Computed values

PBEsol ΔSCF on r2SCAN geometries predicts that the magnesium-sulfur pair (Mg(Ga)–S(O)) in β-gallium oxide (charge +3, on the O site with 3 Ga at 1.84 to 1.94 Å and the Ga site with 6 O at 1.94 to 2.07 Å, atom: S with 2 O at 1.60 to 1.61 Å, 1 Ga at 2.37 Å and 1 Mg at 2.50 Å, part of the defect) (remark: such values missed their lab check, which had only other elements) has a core-level S 2p binding-energy shift (relative to S on O's site at charge 0) of 5.27 eV.